Calculated properties

* cubic Ba3Rh4Zn4 in I-43m: r2SCAN net magnetic moment μ 0.00 μ_B/atom
* tetragonal CuInMgTe3 in I-42d: r2SCAN net magnetic moment μ 0.00 μ_B/atom